We ran r2SCAN on tetragonal BaGd2PdO5 (P4/mbm, #127) and found that its formation energy is -2.90 eV per atom.

When triclinic TlRuO4 (P-1, #2) is calculated with r2SCAN+U, the formation energy is -0.88 eV per atom.

When AlGeSe (P63mc) is calculated with r2SCAN+rVV10, the formation energy is -0.58 eV per atom.

When triclinic Mg3Pd5Ti3O19 (P-1, #2) is calculated with r2SCAN+U, the shear modulus is 59 GPa and the Young's modulus is 149 GPa.

When triclinic CoSbF6 (P-1, #2) is calculated with r2SCAN+U+rVV10, the density is 4.33 g/cm³ and the energy above competing phases is 40 meV/atom.

We ran r2SCAN+U on orthorhombic MnF4 (Cmce, #64) and found that its shear modulus is 22 GPa and its Young's modulus is 54 GPa.

We ran r2SCAN on chalcopyrite InAlAs2 (I-42d, #122) and found that its volume is 25.4 Å³ per atom.

We ran r2SCAN on tetragonal Sc4TcRuCdAl (P4/mmm, #123) and found that its formation energy is -0.46 eV per atom.

When tetragonal Y2Ge3N4 (P-42_1m, #113) is calculated with HSE06, the volume is 15.2 Å³ per atom.

When triclinic Mn2Sn2O5 (P-1, #2) is calculated with r2SCAN+U+rVV10, the largest atomic moment is 4.19 μB, the magnetisation is 0.00 T and the lead of parallel spins over the best other order is -36 meV per magnetic atom.

When cubic Cu3Be (Fm-3m, #225) is calculated with r2SCAN, the bulk modulus is 161 GPa.

When rhombohedral Y2S3 (R-3c, #167) (spin-restricted) is calculated with r2SCAN+rVV10, the density is 3.62 g/cm³ and the cohesive energy is 5.98 eV/atom. Experiment gives Y2S3 (P21/m) a cohesive energy of 5.91 eV per atom (heats of formation). Experiment gives Y2S3 (δ, P21/m) a density of 3.87 g/cm³.

We ran r2SCAN on monoclinic GdZn3O4 (P2_1/m, #11) and found that its density is 6.73 g/cm³, its energy above competing phases is 81 meV/atom, its cohesive energy is 4.58 eV/atom and its states at Fermi level is 0.02 per eV per atom.

When a (11-20) slab of rhombohedral ScNi4Al3 (R-3m, #166) (spin-restricted) is calculated with r2SCAN, the surface energy is 1.63 J/m².

We ran r2SCAN on AlB3C3 (R-3c) and found that its volume is 8.8 Å³ per atom.

We ran PET-MAD, harmonic, on a structure that the potential relaxed and DFT didn't on Rh2OS2 (Pbcn) and found that its lowest optical phonon at Γ (negative if imaginary) by a learned potential is 117 cm⁻¹, its highest phonon at Γ without the LO shift by a learned potential is 502 cm⁻¹, its lowest phonon among the waves that double the cell (negative if imaginary) by a learned potential is 67 cm⁻¹, its most imaginary phonon (negative, or 0 if there is none) by a learned potential is 0 cm⁻¹, its top of the phonon spectrum by a learned potential is 502 cm⁻¹ and its mean phonon frequency by a learned potential is 304 cm⁻¹.

When a (201) slab of orthorhombic Li2Au5Al (Pbam, #55) is calculated with r2SCAN, the work function is 4.48 eV.

When monoclinic CuSeS3 (P2_1, #4) is calculated with r2SCAN+rVV10, the density is 3.95 g/cm³, the energy above competing phases is 43 meV/atom, the cohesive energy is 3.30 eV/atom and the states at Fermi level is 0.30 per eV per atom.

We ran r2SCAN on orthorhombic Mn2Fe3NiB3 (Fmmm, #69) and found that its volume is 9.2 Å³ per atom.

When trigonal PbGe2O6 (P-31m, #162) is calculated with r2SCAN, the static dielectric constant is 15.8.

We ran r2SCAN on monoclinic BaSnSb2S6 (C2/c, #15) and found that its formation energy is -0.81 eV per atom.

When orthorhombic Mn5AgGe4 (Pmm2, #25) is calculated with r2SCAN (remark: the magnetic order is undecided), the net magnetic moment is 0.01 μB per atom.

We ran PET-MAD, harmonic, on a structure that the potential relaxed and DFT didn't on orthorhombic Rb5ZnGeBr3 (Cmcm, #63) and found that its lowest optical phonon at Γ (negative if imaginary) by a learned potential is -6 cm⁻¹, its highest phonon at Γ without the LO shift by a learned potential is 293 cm⁻¹, its lowest phonon among the waves that double the cell (negative if imaginary) by a learned potential is -22 cm⁻¹, its most imaginary phonon (negative, or 0 if there is none) by a learned potential is -22 cm⁻¹ and its top of the phonon spectrum by a learned potential is 293 cm⁻¹.

We ran r2SCAN on orthorhombic TiGe3 (Cmcm, #63) and found that its density is 6.58 g/cm³, its energy above competing phases is 150 meV/atom, its cohesive energy is 4.26 eV/atom and its states at Fermi level is 0.30 per eV per atom.